Relaxed structures from a DFT study of the reaction F* + H* → HF(g) (recombinative desorption) at the two atoms of one dimer (Ge-F and Sn-H) on otherwise H-covered Ge(001)-2×1

They can include metastable forms and reference structures, such as a clean host or a free molecule. Learned potentials proposed many of the starting structures, and made any amorphous part.

A slab (FGe111H47Sn), relaxed in r2SCAN+rVV10 with the first 64 atoms held:
160
Lattice="16.001 0 0 0 16.001 0 0 0 25" pbc="T T F"
H 2 0.829 6
H 6 0.829 6
H 10.001 0.829 6
H 14.001 0.829 6
H 2 3.171 6
H 6 3.171 6
H 10.001 3.171 6
H 14.001 3.171 6
H 2 4.829 6
H 6 4.829 6
H 10.001 4.829 6
H 14.001 4.829 6
H 2 7.171 6
H 6 7.171 6
H 10.001 7.171 6
H 14.001 7.171 6
H 2 8.83 6
H 6 8.83 6
H 10.001 8.83 6
H 14.001 8.83 6
H 2 11.172 6
H 6 11.172 6
H 10.001 11.172 6
H 14.001 11.172 6
H 2 12.83 6
H 6 12.83 6
H 10.001 12.83 6
H 14.001 12.83 6
H 2 15.172 6
H 6 15.172 6
H 10.001 15.172 6
H 14.001 15.172 6
Ge 2 2 7
Ge 6 2 7
Ge 10.001 2 7
Ge 14.001 2 7
Ge 2 6 7
Ge 6 6 7
Ge 10.001 6 7
Ge 14.001 6 7
Ge 2 10.001 7
Ge 6 10.001 7
Ge 10.001 10.001 7
Ge 14.001 10.001 7
Ge 2 14.001 7
Ge 6 14.001 7
Ge 10.001 14.001 7
Ge 14.001 14.001 7
Ge 0 2 8.414
Ge 4 2 8.414
Ge 8.001 2 8.414
Ge 12.001 2 8.414
Ge 0 6 8.414
Ge 4 6 8.414
Ge 8.001 6 8.414
Ge 12.001 6 8.414
Ge 0 10.001 8.414
Ge 4 10.001 8.414
Ge 8.001 10.001 8.414
Ge 12.001 10.001 8.414
Ge 0 14.001 8.414
Ge 4 14.001 8.414
Ge 8.001 14.001 8.414
Ge 12.001 14.001 8.414
Ge 4.03 0 9.822
Ge 7.965 0 9.819
Ge 12.033 0 9.821
Ge 15.971 0 9.82
Ge 4.028 3.998 9.818
Ge 7.971 4.002 9.824
Ge 12.027 4.002 9.825
Ge 15.973 3.998 9.818
Ge 4.033 8 9.823
Ge 7.974 8.001 9.829
Ge 12.033 8 9.827
Ge 15.968 8.001 9.825
Ge 4.028 12.003 9.818
Ge 7.971 12 9.824
Ge 12.027 11.999 9.826
Ge 15.973 12.003 9.818
Ge 2 0 11.149
Ge 9.997 0 11.14
Ge 2 3.999 11.148
Ge 2.001 8 11.149
Ge 2 12.001 11.148
Ge 9.998 4.012 11.163
Ge 10.007 8.001 11.165
Ge 9.998 11.989 11.163
Ge 5.998 0 11.318
Ge 14.003 0 11.317
Ge 5.995 3.994 11.311
Ge 14.006 3.993 11.31
Ge 6.002 8 11.323
Ge 13.999 8 11.329
Ge 5.995 12.007 11.311
Ge 14.006 12.008 11.31
Ge 1.999 2 12.511
Ge 9.997 1.997 12.506
Ge 2.003 5.999 12.511
Ge 10.007 6.011 12.547
Ge 2.003 10.001 12.511
Ge 10.008 9.99 12.547
Ge 1.999 14.001 12.512
Ge 9.997 14.004 12.506
Ge 5.997 1.999 12.78
Ge 14.003 1.997 12.779
Ge 5.988 5.988 12.771
Ge 14.017 5.983 12.774
Ge 5.988 10.013 12.771
Ge 14.017 10.018 12.774
Ge 5.997 14.002 12.78
Ge 14.003 14.004 12.779
Ge 0.118 2 14.072
Ge 3.881 2 14.071
Ge 8.116 1.995 14.066
Ge 11.881 1.977 14.06
Ge 11.921 5.929 14.081
Ge 0.124 5.997 14.071
Ge 3.881 5.998 14.072
Ge 8.088 5.971 14.078
Ge 0.124 10.004 14.071
Ge 3.881 10.002 14.073
Ge 8.088 10.031 14.078
Ge 11.921 10.072 14.081
Ge 0.118 14.001 14.072
Ge 3.881 14.001 14.071
Ge 8.116 14.006 14.066
Ge 11.881 14.024 14.06
Ge 0.753 0 15.333
Ge 3.248 0 15.332
Ge 8.749 0 15.332
Ge 11.243 0 15.331
Ge 0.755 3.998 15.334
Ge 3.249 3.999 15.334
Ge 8.755 3.982 15.341
Ge 11.25 3.951 15.333
Ge 0.756 8 15.329
Ge 3.253 8 15.334
Ge 8.648 8.001 15.331
Ge 0.755 12.002 15.334
Ge 3.249 12.002 15.334
Ge 8.754 12.02 15.341
Ge 11.25 12.05 15.333
Sn 11.323 8 15.553
H 0.216 -0.001 16.774
H 3.784 0 16.774
H 8.211 0 16.773
H 11.787 0 16.77
H 0.216 3.999 16.775
H 3.787 3.999 16.775
H 8.219 3.976 16.782
H 11.788 3.958 16.774
H 0.216 8 16.769
H 3.786 8.001 16.775
H 0.216 12 16.774
H 3.787 12.003 16.775
H 8.219 12.026 16.781
H 11.788 12.045 16.774
F 7.856 8.001 16.905
H 11.907 8 17.168
